## AuSc in contact with a-Al₂O₃
r2SCAN meta-GGA results
remark: a learned potential made the glass; this method failed a lab check: effective work function on HfO₂
eWF: 3.62 eV

## Ta₃Rh in contact with a-HfO₂
r2SCAN meta-GGA results
remark: a learned potential made the glass; this method failed a lab check: effective work function on HfO₂
eWF: 3.86 eV

## BaGa in contact with a-HfO₂
r2SCAN meta-GGA results
remark: a learned potential made the glass; this method failed a lab check: effective work function on HfO₂
eWF: 3.28 eV

## BiPb in contact with a-SiO₂
r2SCAN meta-GGA results
remark: a learned potential made the glass
eWF: 3.95 eV
vacuum work function of the electrode cleaved from the insulator: 3.92 eV
unrelaxed work of separation: 0.059 J m⁻²

## Hf₃Si in contact with a-Al₂O₃
r2SCAN meta-GGA results
remark: a learned potential made the glass; this method failed a lab check: effective work function on HfO₂
eWF: 3.69 eV

## La3Cd on amorphous SiO2
r2SCAN meta-GGA results
remark: a learned potential made the glass
eWF: 3.14 eV
vacuum work function of the electrode cleaved from the insulator: 2.75 eV

## W₃Tl in contact with a-SiO₂
r2SCAN meta-GGA results
remark: a learned potential made the glass
eWF: 4.10 eV
vacuum work function of the electrode cleaved from the insulator: 4.07 eV
unrelaxed work of separation: 0.304 J m⁻²

## HfNb in contact with a-SiO₂
r2SCAN meta-GGA results
remark: a learned potential made the glass
eWF: 3.74 eV
vacuum work function of the electrode cleaved from the insulator: 3.50 eV
unrelaxed work of separation: 3.06 J m⁻²